First-principles data

We ran rev-vdW-DF2 on Ir(hfac)(CO)2 adsorbed on Ir(111) precovered with 1.2 hfac per nm² (1.61 nm² cell, hfac: hexafluoroacetylacetonate) and found that its net QTAIM charge on the adsorbate is -0.22 e, its adsorption-induced work function change is -0.27 eV and its highest harmonic wavenumber of the adsorbate is 3156 cm⁻¹.